Relaxed structures from a DFT study of an N vacancy near the interface of Si3N4 on the polar faces of Al0.25Ga0.75N

They can include metastable forms and reference structures, such as a clean host or a free molecule. Learned potentials proposed many of the starting structures, and made any amorphous part.

A reaction's end (Al20Ga55H23N145Si50, charge +1), relaxed in r2SCAN:
293
Lattice="11.4786 0 0 -0.4415 11.4701 0 -0.3003 -0.2072 23.7841" pbc="T T T"
H 7.275 10.32 0.019
N 10.198 1.197 0.474
N 0.043 6.626 0.538
N 9.174 4.4 0.675
N 6.991 1.975 0.785
N 3.832 2.712 0.833
N 0.752 3.516 0.834
N 6.089 5.022 0.763
N 2.13 8.896 0.826
N 10.564 9.676 0.816
N 4.306 11.078 0.777
N 1.639 0.414 0.943
N 3.105 5.798 0.94
N 8.303 7.365 0.918
N 5.244 8.039 0.903
N 7.47 10.42 1.005
Ga 8.744 2.49 1.231
Al 0.406 1.675 1.345
Ga 1.798 7.046 1.349
Ga 10.141 7.851 1.314
Al 9.251 10.966 1.303
Ga 6.536 0.273 1.419
Ga 3.363 0.891 1.43
Ga 5.687 3.184 1.387
Ga 2.579 4.091 1.447
Ga 10.951 4.862 1.382
Ga 7.833 5.561 1.429
Al 4.767 6.264 1.438
Al 0.845 10.184 1.395
Ga 6.985 8.631 1.53
Ga 3.904 9.329 1.485
N 8.792 2.503 3.248
N 9.232 10.93 3.23
N 0.361 1.747 3.267
N 10.965 4.829 3.297
N 10.106 7.832 3.29
N 0.869 10.071 3.312
N 6.533 0.196 3.372
N 3.494 0.948 3.381
N 5.662 3.311 3.351
N 2.576 4.051 3.399
N 7.822 5.53 3.356
N 4.827 6.323 3.365
N 1.747 7.11 3.355
N 6.948 8.607 3.446
N 3.9 9.316 3.415
Ga 1.689 0.441 3.908
Ga 10.102 1.237 3.933
Ga 6.998 2.006 3.921
Ga 9.203 4.273 3.936
Al 3.047 5.822 3.91
Ga -0.012 6.585 3.933
Ga 8.319 7.323 3.935
Ga 10.559 9.649 3.898
Ga 3.903 2.748 3.978
Ga 0.809 3.508 3.956
Al 6.083 5.045 3.961
Al 5.214 8.071 4.002
Al 2.143 8.852 3.983
Ga 7.461 10.427 3.963
Ga 4.348 11.138 4.027
N 2.998 5.841 5.843
N 1.696 0.454 5.891
N 10.106 1.22 5.894
N 6.99 1.948 5.899
N 3.893 2.746 5.924
N 0.777 3.536 5.915
N 9.253 4.287 5.892
N 6.098 5.032 5.851
N -0.002 6.52 5.903
N 8.329 7.323 5.888
N 5.188 8.12 5.888
N 2.167 8.849 5.891
N 10.56 9.629 5.872
N 7.435 10.443 5.928
N 4.375 11.123 5.984
Ga 10.138 7.806 6.329
Al 6.553 0.205 6.529
Ga 8.761 2.488 6.505
Ga 5.665 3.247 6.525
Ga 2.57 4.048 6.516
Al 10.981 4.779 6.518
Ga 7.864 5.525 6.473
Ga 4.768 6.309 6.513
Al 1.733 7.094 6.486
Ga 6.961 8.626 6.491
Al 3.894 9.364 6.518
Ga 0.845 10.142 6.538
Ga 9.232 10.921 6.539
Ga 3.459 0.961 6.555
Ga 0.393 1.737 6.558
H 8.833 9.081 7.465
H 9.32 8.666 7.88
N 6.545 0.207 8.437
N 8.751 2.505 8.45
N 10.975 4.817 8.411
N 7.798 5.521 8.415
N 1.685 7.115 8.374
N 3.911 9.333 8.41
N 3.433 1.01 8.52
N 0.421 1.722 8.534
N 5.624 3.276 8.486
N 2.604 4.015 8.478
N 4.803 6.313 8.476
N 6.92 8.605 8.462
N 0.861 10.218 8.525
N 9.236 10.943 8.528
Ga 9.198 4.309 9.028
Ga -0.152 6.704 8.973
Al 5.186 8.086 9.039
Ga 10.091 1.282 9.131
Ga 6.975 1.997 9.095
Al 3.893 2.765 9.102
Ga 0.837 3.549 9.136
Al 6.069 5.017 9.053
Ga 2.983 5.823 9.09
Ga 8.189 7.274 9.065
Ga 2.15 8.858 9.121
Ga 7.427 10.411 9.108
Ga 4.311 11.136 9.069
Al 1.741 0.496 9.175
Ga 10.642 9.902 9.339
N 9.183 4.326 10.947
N 6.118 5.011 10.943
N -0.04 6.675 10.917
N 8.343 7.392 10.931
N 5.202 8.094 10.921
N 3.895 2.778 11.001
N 2.948 5.856 11.034
N 4.259 11.058 11.007
N 1.683 0.47 11.095
N 10.064 1.315 11.07
N 7.034 1.99 11.063
N 0.808 3.516 11.131
N 2.174 8.824 11.083
N 7.431 10.421 11.06
N 10.561 9.793 11.273
Ga 10.957 4.893 11.514
Ga 6.455 0.181 11.6
Al 8.777 2.596 11.588
Ga 5.66 3.235 11.64
Ga 7.846 5.613 11.604
Ga 4.766 6.279 11.564
Ga 10.101 7.916 11.614
Ga 6.966 8.614 11.577
Al 3.925 9.278 11.619
Ga 3.475 0.985 11.717
Al 0.35 1.728 11.665
Al 1.653 7.088 11.666
Ga 2.595 4.072 11.79
Ga 9.105 11.065 11.815
Ga 0.975 10.143 11.918
H 0.231 1.508 13.238
H 3.695 1.126 13.291
N 6.093 0.024 13.428
N 8.935 2.957 13.39
N 10.789 5.215 13.443
N 6.974 8.286 13.45
N 8.071 5.779 13.503
N 5.003 6.116 13.454
N 1.383 7.166 13.538
N 9.985 7.829 13.498
N 4.054 8.701 13.558
N 5.574 3.149 13.727
N 2.95 4.285 13.657
N 9.023 0.005 13.813
N 1.579 9.843 13.825
H 6.547 3.401 13.942
H -0.017 4.547 13.858
Si 9.149 4.576 13.941
Si 8.39 7.425 14.016
Si 5.482 7.624 14.049
H 4.255 9.632 13.963
Si -0.218 6.851 14.12
Si 4.552 4.663 14.218
H 0.442 2.658 14.295
Si 2.381 8.345 14.321
H 9.323 10.984 14.374
Si 5.606 1.355 14.463
Si 6.953 11.194 14.496
Si 8.836 1.739 14.579
N 0.547 3.403 14.996
Si 2.17 3.906 15.121
Si 0.892 10.613 15.119
N 7.261 1.395 15.155
N 1.52 0.815 15.379
N 10.664 10.655 15.534
N 9.204 4.33 15.605
N 3.369 2.745 15.705
N 8.46 7.863 15.717
N 4.656 0.471 15.772
N 10.096 1.846 15.771
N 5.684 7.661 15.757
N 6.584 10.181 15.79
N 4.707 4.843 15.946
N -0.387 6.799 15.868
Si 10.619 3.467 16.03
N 2.802 8.049 16.006
Si -0.104 0.815 16.144
Si 3.02 1.185 16.145
H 9.039 5.118 16.218
N 1.948 5.261 16.244
Si 7.031 8.594 16.302
Si 4.537 3.351 16.843
Si 9.801 7.589 16.754
Si 4.366 7.932 16.752
N 1.277 10.024 16.752
Si 5.263 10.868 16.785
H 6.429 2.079 16.936
Si 0.499 5.758 17.007
Si 3.439 5.399 17.056
Si -0.374 10.202 17.156
N 4.237 9.58 17.385
N 11.076 4.214 17.471
Si 2.502 9.169 17.457
N 5.694 2.373 17.586
H 6.808 6.047 17.693
N 2.591 1.356 17.791
N 10.293 8.92 17.797
N -0.149 0.32 17.864
N 9.396 6.435 17.942
N 6.849 0.124 18.034
N 4.05 6.706 17.954
N 7.078 8.77 18.012
N 3.488 4.009 18.055
H 2.036 0.618 18.197
N 0.603 6.752 18.443
H 8.738 2.143 18.517
Si 7.925 5.992 18.65
Si 7.368 10.363 18.74
Si 2.667 2.736 18.794
Si 10.061 3.888 18.91
Si 5.912 1.279 19.014
N 9.641 2.208 18.981
N 8.353 4.429 19.197
Si 10.565 6.513 19.227
N 2.105 8.851 19.192
Si 10.357 0.686 19.279
N 8.975 10.673 19.365
Si 10.107 9.298 19.502
Si 6.498 8.125 19.576
Si 4.271 6.28 19.678
N 4.976 -0.063 19.814
N 1.293 3.028 19.823
Si 1.603 7.269 19.796
N 10.928 4.98 19.935
N 3.808 2.304 19.981
N 5.422 4.905 20.02
N 2.561 5.861 20.13
N 7.496 6.862 20.104
N 4.89 7.925 20.128
N 6.397 2.478 20.234
N 9.898 7.771 20.174
N 6.638 9.754 20.178
Si 7.108 4.046 20.293
N 2.139 0.319 20.364
Si 1.715 10.064 20.439
Si 1.124 4.655 20.469
N -0.031 9.888 20.457
Si 4.891 3.372 20.612
Si 3.771 0.743 20.651
Si 4.779 9.735 20.66
Si 1.125 1.596 20.907
N 10.985 0.935 20.998
H -0.39 10.703 20.972
Si 8.692 7.373 21.325
N 0.704 7.37 21.418
H 0.162 8.234 21.377
N 3.135 9.876 21.535
Si 7.259 10.092 21.775
N 8.365 0.282 22.015
N 7.346 4.322 22.034
N 0.775 4.828 22.184
N 9.545 6.029 22.219
N 8.205 8.745 22.185
H 7.559 0.832 22.336
N 4.07 0.942 22.332
N 4.504 3.649 22.268
N 5.53 10.145 22.267
Si 9.805 1.255 22.366
N 1.666 2.293 22.395
N 10.107 3.034 22.377
H 5.471 6.145 22.396
Si -0.164 6.24 22.494
Si 8.956 4.402 22.682
Si 5.762 4.752 22.79
Si 4.048 10.827 22.809
Si 3.421 2.413 22.894
Si 0.37 3.347 22.892
H 1.91 8.673 23.588
H 10.208 9.446 23.575
H 7.946 7.321 23.691
H 4.973 7.891 23.666

A reaction's end (Al20Ga55H23N145Si50, charge +1), relaxed in r2SCAN:
293
Lattice="11.4786 0 0 -0.4415 11.4701 0 -0.3003 -0.2072 23.7841" pbc="T T T"
H 7.237 10.339 0.011
N 10.188 1.2 0.47
N 0.033 6.627 0.539
N 9.166 4.403 0.674
N 6.98 1.98 0.783
N 3.823 2.713 0.832
N 0.742 3.517 0.834
N 6.077 5.026 0.761
N 2.113 8.896 0.836
N 10.55 9.678 0.816
N 4.294 11.078 0.776
N 1.626 0.414 0.95
N 8.289 7.368 0.913
N 5.225 8.041 0.899
N 3.09 5.802 0.95
N 7.452 10.426 0.995
Ga 8.733 2.493 1.229
Al 0.393 1.677 1.346
Ga 10.127 7.852 1.312
Al 9.234 10.97 1.293
Ga 6.521 0.279 1.42
Ga 3.351 0.893 1.429
Ga 5.677 3.188 1.387
Ga 2.568 4.091 1.449
Ga 10.942 4.865 1.385
Ga 7.822 5.563 1.425
Al 4.754 6.267 1.441
Ga 1.782 7.047 1.362
Al 0.828 10.185 1.404
Ga 6.968 8.636 1.516
Ga 3.888 9.331 1.488
N 8.778 2.508 3.247
N 9.21 10.938 3.218
N 0.345 1.75 3.267
N 10.953 4.833 3.3
N 10.085 7.835 3.288
N 0.844 10.072 3.323
N 6.512 0.203 3.369
N 3.479 0.95 3.381
N 5.649 3.316 3.35
N 2.565 4.051 3.401
N 7.809 5.533 3.351
N 4.814 6.327 3.368
N 1.725 7.11 3.37
N 6.926 8.616 3.431
N 3.879 9.318 3.418
Ga 1.674 0.445 3.904
Ga 10.085 1.239 3.932
Ga 6.985 2.01 3.92
Ga 9.189 4.277 3.934
Al 3.033 5.823 3.912
Ga 8.293 7.331 3.918
Ga 10.525 9.654 3.896
Ga 3.893 2.749 3.98
Ga 0.797 3.51 3.955
Al 6.072 5.049 3.961
Ga -0.038 6.591 3.952
Al 5.199 8.077 4.003
Al 2.122 8.853 3.992
Ga 7.441 10.433 3.954
Ga 4.331 11.14 4.029
N 6.091 5.034 5.85
N 2.987 5.838 5.847
N 1.684 0.46 5.889
N 10.091 1.219 5.894
N 6.978 1.952 5.897
N 3.887 2.745 5.926
N 0.77 3.536 5.916
N 9.241 4.29 5.89
N -0.052 6.532 5.922
N 8.274 7.337 5.87
N 5.177 8.127 5.888
N 2.147 8.851 5.904
N 10.5 9.64 5.866
N 7.413 10.452 5.915
N 4.359 11.124 5.986
Ga 10.048 7.822 6.339
Al 6.538 0.21 6.526
Ga 8.749 2.49 6.5
Ga 5.661 3.252 6.528
Ga 2.566 4.044 6.519
Al 10.969 4.778 6.505
Ga 7.853 5.531 6.487
Ga 4.766 6.315 6.51
Al 1.715 7.081 6.486
Ga 6.954 8.648 6.497
Al 3.883 9.363 6.524
Ga 0.814 10.162 6.537
Ga 9.195 10.913 6.53
Ga 3.451 0.962 6.559
Ga 0.379 1.736 6.555
H 0.314 8.399 7.471
H -0.325 8.264 7.869
N 6.546 0.209 8.433
N 8.753 2.502 8.445
N 10.993 4.757 8.407
N 7.841 5.559 8.42
N 1.727 7.068 8.401
N 6.985 8.616 8.44
N 3.929 9.32 8.416
N 3.443 1.01 8.525
N 0.423 1.699 8.534
N 5.643 3.291 8.488
N 2.62 4.001 8.485
N 4.836 6.314 8.47
N 9.219 10.922 8.497
N 0.864 10.234 8.558
Ga 9.19 4.307 9.025
Al 6.122 5.041 9.048
Ga 8.443 7.374 8.955
Al 5.248 8.082 9.027
Ga 10.085 1.273 9.118
Ga 6.979 1.995 9.093
Al 3.919 2.763 9.106
Ga 0.864 3.501 9.145
Ga 3.048 5.799 9.102
Ga -0.004 6.497 9.068
Ga 2.171 8.854 9.137
Ga 7.43 10.402 9.093
Ga 4.319 11.131 9.069
Al 1.757 0.496 9.193
Ga 10.614 9.948 9.351
N 9.206 4.316 10.945
N 6.147 5.01 10.939
N 8.382 7.396 10.884
N 5.228 8.089 10.911
N 3.918 2.774 11.005
N 2.979 5.844 11.043
N -0.012 6.648 10.956
N 4.271 11.052 11.008
N 1.703 0.47 11.112
N 10.074 1.302 11.059
N 7.047 1.984 11.062
N 0.828 3.499 11.14
N 2.192 8.812 11.093
N 7.443 10.417 11.05
N 10.574 9.791 11.275
Ga 10.969 4.856 11.549
Ga 7.003 8.594 11.549
Ga 6.47 0.173 11.596
Al 8.788 2.588 11.584
Ga 5.685 3.24 11.64
Ga 7.88 5.635 11.568
Ga 4.801 6.275 11.562
Ga 10.106 7.913 11.613
Al 3.951 9.27 11.614
Ga 3.498 0.982 11.724
Al 0.358 1.712 11.674
Al 1.691 7.075 11.689
Ga 2.619 4.061 11.796
Ga 9.107 11.059 11.821
Ga 0.992 10.137 11.92
H 0.217 1.496 13.244
H 3.731 1.133 13.299
N 6.103 0.018 13.425
N 8.948 2.953 13.386
N 6.992 8.284 13.435
N 10.803 5.208 13.458
N 8.09 5.783 13.482
N 5.019 6.114 13.455
N 1.401 7.161 13.549
N 10.004 7.829 13.497
N 4.07 8.698 13.555
N 5.585 3.15 13.727
N 2.959 4.285 13.662
N 9.031 0.002 13.813
N 1.591 9.84 13.827
H 6.556 3.401 13.949
H -0.009 4.541 13.887
Si 9.152 4.575 13.938
Si 8.404 7.425 14.008
Si 5.501 7.623 14.043
H 4.273 9.631 13.955
Si -0.204 6.85 14.125
Si 4.563 4.663 14.219
H 0.449 2.652 14.302
Si 2.397 8.346 14.325
H 9.331 10.982 14.375
Si 5.609 1.351 14.456
Si 6.96 11.192 14.494
Si 8.842 1.737 14.576
N 0.555 3.397 15.002
N 7.266 1.393 15.15
Si 2.178 3.904 15.126
Si 0.901 10.611 15.12
N 1.528 0.812 15.377
N 10.673 10.652 15.533
N 9.204 4.327 15.603
N 3.377 2.743 15.707
N 8.47 7.863 15.712
N 4.663 0.468 15.771
N 10.101 1.843 15.771
N 5.695 7.662 15.753
N 6.593 10.181 15.79
N 4.714 4.842 15.948
N -0.379 6.797 15.871
Si 10.621 3.464 16.032
N 2.813 8.048 16.007
Si -0.097 0.812 16.143
Si 3.027 1.183 16.146
H 9.039 5.114 16.217
N 1.953 5.26 16.247
Si 7.041 8.593 16.3
Si 4.543 3.35 16.844
Si 9.807 7.588 16.754
Si 4.377 7.932 16.751
N 1.285 10.022 16.753
Si 5.271 10.868 16.784
H 6.433 2.075 16.935
Si 0.503 5.755 17.011
Si 3.445 5.399 17.057
Si -0.367 10.2 17.156
N 4.247 9.579 17.387
N 11.077 4.213 17.471
Si 2.511 9.167 17.459
N 5.7 2.371 17.586
H 6.811 6.046 17.691
N 2.594 1.356 17.79
N 10.299 8.918 17.796
N -0.145 0.318 17.864
N 9.399 6.434 17.941
N 6.854 0.123 18.035
N 4.058 6.706 17.954
N 7.085 8.769 18.011
N 3.493 4.008 18.055
H 2.038 0.618 18.196
N 0.606 6.75 18.445
H 8.742 2.141 18.51
Si 7.927 5.992 18.649
Si 7.372 10.362 18.74
Si 2.669 2.736 18.794
Si 10.061 3.887 18.911
Si 5.915 1.279 19.015
N 9.642 2.207 18.978
N 8.354 4.429 19.198
Si 10.567 6.512 19.227
N 2.108 8.85 19.192
Si 10.359 0.685 19.278
N 8.978 10.672 19.363
Si 10.109 9.297 19.501
Si 6.5 8.125 19.575
Si 4.274 6.28 19.679
N 4.978 -0.063 19.813
N 1.295 3.028 19.823
Si 1.605 7.269 19.798
N 10.929 4.979 19.936
N 3.809 2.304 19.98
N 5.423 4.905 20.021
N 2.564 5.861 20.131
N 7.497 6.862 20.102
N 4.892 7.925 20.129
N 6.398 2.478 20.236
N 9.899 7.771 20.174
N 6.638 9.754 20.177
Si 7.107 4.047 20.294
N 2.139 0.319 20.363
Si 1.716 10.064 20.437
Si 1.125 4.655 20.47
N -0.029 9.888 20.457
Si 4.891 3.372 20.612
Si 3.772 0.743 20.65
Si 4.78 9.736 20.66
Si 1.124 1.596 20.906
N 10.984 0.936 20.997
H -0.389 10.702 20.971
Si 8.692 7.374 21.323
N 0.704 7.37 21.42
H 0.163 8.234 21.378
N 3.135 9.876 21.534
Si 7.259 10.092 21.774
N 8.363 0.283 22.01
N 7.341 4.325 22.034
N 0.773 4.829 22.186
N 9.543 6.029 22.218
N 8.206 8.745 22.182
H 7.555 0.833 22.326
N 4.067 0.942 22.331
N 4.499 3.65 22.268
N 5.528 10.147 22.266
Si 9.801 1.258 22.364
N 1.661 2.293 22.396
N 10.102 3.036 22.374
H 5.464 6.147 22.393
Si -0.166 6.24 22.496
Si 8.952 4.404 22.682
Si 5.755 4.755 22.789
Si 4.044 10.827 22.808
Si 3.416 2.413 22.893
Si 0.364 3.348 22.892
H 1.889 8.671 23.598
H 10.198 9.447 23.575
H 7.935 7.322 23.684
H 4.946 7.891 23.662

A reaction's end (Al20Ga55H23N145Si50, charge +1), relaxed in r2SCAN:
293
Lattice="11.4786 0 0 -0.4415 11.4701 0 -0.3003 -0.2072 23.7841" pbc="T T T"
H 7.262 10.365 0.01
N 10.185 1.198 0.479
N 0.027 6.627 0.541
N 9.165 4.401 0.675
N 6.979 1.98 0.784
N 3.818 2.713 0.832
N 0.737 3.517 0.838
N 6.07 5.024 0.757
N 2.104 8.898 0.839
N 10.546 9.678 0.82
N 4.292 11.08 0.775
N 8.284 7.366 0.91
N 5.216 8.041 0.888
N 1.62 0.413 0.957
N 3.081 5.802 0.95
N 7.457 10.433 0.999
Ga 8.732 2.491 1.233
Ga 10.122 7.853 1.314
Al 9.238 10.968 1.309
Ga 6.519 0.28 1.421
Ga 3.346 0.892 1.43
Al 0.389 1.678 1.355
Ga 5.672 3.186 1.385
Ga 10.939 4.867 1.391
Ga 7.817 5.558 1.418
Al 4.746 6.267 1.433
Ga 1.774 7.048 1.365
Al 0.82 10.185 1.412
Ga 2.562 4.091 1.45
Ga 6.96 8.641 1.499
Ga 3.881 9.332 1.483
N 9.217 10.927 3.238
N 0.341 1.752 3.276
N 8.779 2.503 3.253
N 5.642 3.309 3.347
N 10.949 4.84 3.309
N 7.8 5.52 3.34
N 10.075 7.833 3.288
N 0.834 10.071 3.332
N 6.513 0.202 3.371
N 3.474 0.948 3.382
N 2.557 4.051 3.403
N 4.806 6.326 3.359
N 1.716 7.112 3.373
N 6.912 8.621 3.413
N 3.872 9.321 3.412
Ga 1.668 0.443 3.913
Ga 10.084 1.232 3.944
Ga 6.983 2.01 3.921
Ga 9.186 4.276 3.935
Al 6.061 5.044 3.95
Al 3.025 5.824 3.909
Ga 8.272 7.325 3.894
Ga 10.526 9.637 3.925
Ga 3.885 2.748 3.978
Ga 0.79 3.513 3.964
Ga -0.048 6.6 3.963
Al 5.189 8.077 3.99
Al 2.119 8.857 3.992
Ga 7.44 10.429 3.953
Ga 4.33 11.141 4.026
N 6.071 5.024 5.837
N 2.975 5.844 5.843
N 8.238 7.322 5.817
N 1.678 0.452 5.893
N 10.092 1.204 5.907
N 6.982 1.952 5.898
N 3.876 2.745 5.923
N 0.758 3.546 5.929
N 9.243 4.292 5.896
N -0.056 6.562 5.947
N 5.161 8.126 5.874
N 2.148 8.857 5.899
N 10.515 9.599 5.923
N 7.422 10.446 5.916
N 4.364 11.129 5.983
Ga 10.004 7.801 6.36
Al 6.547 0.208 6.525
Ga 8.756 2.485 6.506
Ga 5.652 3.243 6.522
Ga 2.559 4.05 6.517
Al 10.967 4.803 6.52
Ga 7.833 5.522 6.455
Ga 4.757 6.315 6.497
Al 1.712 7.105 6.481
Ga 6.94 8.641 6.462
Al 3.881 9.37 6.516
Ga 3.446 0.961 6.556
Ga 0.379 1.735 6.559
Ga 0.825 10.142 6.561
Ga 9.207 10.893 6.558
H 9.523 7.517 7.986
N 6.567 0.207 8.433
N 10.989 4.853 8.426
N 7.786 5.491 8.398
N 1.767 7.12 8.376
N 6.924 8.631 8.417
N 3.93 9.342 8.408
N 3.454 1.022 8.521
N 0.425 1.72 8.537
N 8.775 2.494 8.452
N 5.631 3.269 8.483
N 2.613 4.017 8.485
N 4.836 6.316 8.463
N 0.917 10.261 8.528
N 9.261 10.862 8.522
Ga 9.2 4.309 9.029
Al 6.085 5.005 9.045
Ga 8.161 7.284 8.963
Al 5.206 8.095 9.022
Ga 10.099 1.236 9.122
Ga 6.99 1.995 9.092
Al 3.91 2.765 9.105
Ga 0.851 3.528 9.145
Ga 3.054 5.812 9.094
Ga 0.111 6.567 9.116
H 10.842 8.225 9.098
Ga 2.179 8.892 9.13
Ga 7.451 10.399 9.098
Ga 4.331 11.145 9.064
Al 1.767 0.506 9.18
Ga 10.702 9.854 9.349
N 8.402 7.399 10.844
N 9.21 4.317 10.946
N 6.149 5.011 10.936
N 5.232 8.092 10.907
N 3.921 2.781 11.004
N 2.983 5.851 11.038
N 0.011 6.629 10.997
N 4.281 11.057 11.004
N 1.715 0.474 11.104
N 10.081 1.303 11.061
N 7.052 1.986 11.061
N 0.832 3.502 11.137
N 2.195 8.818 11.093
N 7.457 10.416 11.053
N 10.597 9.814 11.313
Ga 7.009 8.601 11.549
Ga 6.481 0.172 11.596
Al 8.795 2.585 11.583
Ga 5.688 3.238 11.642
Ga 10.977 4.853 11.56
Ga 7.888 5.628 11.57
Ga 4.805 6.277 11.561
Ga 10.136 7.93 11.606
Al 3.953 9.276 11.615
Ga 3.505 0.986 11.719
Al 0.368 1.712 11.666
Al 1.706 7.081 11.71
Ga 2.62 4.065 11.793
Ga 9.134 11.056 11.822
Ga 0.996 10.148 11.934
H 0.234 1.507 13.239
H 3.746 1.138 13.295
N 6.107 0.015 13.423
N 8.951 2.952 13.386
N 6.997 8.274 13.427
N 10.806 5.202 13.469
N 8.093 5.779 13.477
N 5.021 6.112 13.453
N 10.004 7.818 13.489
N 1.408 7.164 13.564
N 4.076 8.698 13.557
N 5.585 3.151 13.726
N 2.958 4.286 13.661
N 9.033 0.004 13.816
N 1.606 9.845 13.837
H -0.01 4.534 13.901
Si 9.155 4.571 13.94
H 6.556 3.401 13.951
Si 8.409 7.421 14.007
Si 5.504 7.621 14.042
H 4.281 9.631 13.955
Si -0.201 6.846 14.127
Si 4.562 4.662 14.218
H 0.451 2.65 14.305
Si 2.404 8.35 14.334
H 9.333 10.982 14.376
Si 5.608 1.348 14.453
Si 6.964 11.194 14.495
Si 8.844 1.735 14.577
N 0.556 3.393 15.008
N 7.265 1.395 15.149
Si 2.178 3.904 15.126
Si 0.906 10.61 15.126
N 1.529 0.812 15.38
N 10.677 10.649 15.536
N 9.202 4.324 15.606
N 3.379 2.743 15.706
N 8.472 7.862 15.71
N 4.663 0.466 15.77
N 10.101 1.841 15.774
N 5.699 7.661 15.751
N 6.596 10.18 15.789
N 4.714 4.842 15.947
N -0.379 6.797 15.873
Si 10.62 3.462 16.035
N 2.818 8.048 16.014
Si -0.097 0.811 16.145
Si 3.028 1.183 16.146
H 9.038 5.112 16.219
N 1.953 5.259 16.248
Si 7.044 8.593 16.3
Si 4.544 3.35 16.844
Si 9.808 7.587 16.755
Si 4.383 7.931 16.754
N 1.29 10.022 16.759
Si 5.273 10.867 16.783
H 6.433 2.075 16.933
Si 0.503 5.754 17.012
Si 3.446 5.4 17.057
Si -0.364 10.199 17.16
N 4.252 9.578 17.39
N 11.076 4.213 17.473
Si 2.516 9.166 17.463
N 5.7 2.37 17.585
H 6.812 6.043 17.69
N 2.596 1.356 17.791
N 10.3 8.917 17.798
N -0.144 0.317 17.866
N 9.398 6.434 17.942
N 6.855 0.123 18.035
N 4.063 6.704 17.956
N 7.086 8.768 18.011
N 3.493 4.008 18.055
H 2.042 0.617 18.197
N 0.606 6.749 18.447
H 8.742 2.14 18.51
Si 7.927 5.99 18.649
Si 7.372 10.361 18.741
Si 2.669 2.736 18.794
Si 10.061 3.886 18.913
Si 5.915 1.278 19.014
N 9.643 2.205 18.979
N 8.354 4.427 19.199
Si 10.567 6.511 19.229
N 2.11 8.848 19.195
Si 10.359 0.684 19.279
N 8.978 10.67 19.364
Si 10.109 9.295 19.503
Si 6.5 8.124 19.575
Si 4.274 6.278 19.68
N 4.977 -0.064 19.813
N 1.295 3.027 19.825
Si 1.605 7.268 19.801
N 10.928 4.978 19.937
N 3.809 2.303 19.979
N 5.423 4.903 20.022
N 2.565 5.86 20.133
N 7.496 6.86 20.102
N 4.893 7.924 20.13
N 6.398 2.476 20.235
N 9.898 7.769 20.175
N 6.638 9.753 20.176
Si 7.107 4.046 20.294
N 2.139 0.318 20.364
Si 1.716 10.063 20.439
Si 1.124 4.653 20.473
N -0.029 9.886 20.458
Si 3.771 0.743 20.65
Si 4.891 3.37 20.612
Si 4.779 9.735 20.66
Si 1.123 1.594 20.908
N 10.983 0.933 20.999
H -0.389 10.699 20.973
Si 8.691 7.371 21.324
N 0.703 7.368 21.422
H 0.162 8.233 21.38
N 3.135 9.876 21.535
Si 7.257 10.089 21.775
N 8.363 0.28 22.012
N 7.34 4.323 22.035
N 0.771 4.826 22.188
N 9.541 6.026 22.218
N 8.203 8.742 22.182
H 7.554 0.833 22.324
N 4.066 0.942 22.331
N 4.496 3.648 22.266
N 5.528 10.147 22.267
Si 9.8 1.254 22.368
N 1.658 2.291 22.398
N 10.1 3.033 22.376
H 5.461 6.146 22.39
Si -0.169 6.239 22.498
Si 8.95 4.401 22.683
Si 5.752 4.753 22.786
Si 4.044 10.828 22.808
Si 3.412 2.412 22.893
Si 0.361 3.346 22.895
H 1.874 8.674 23.6
H 10.195 9.45 23.579
H 7.935 7.318 23.681
H 4.932 7.89 23.65
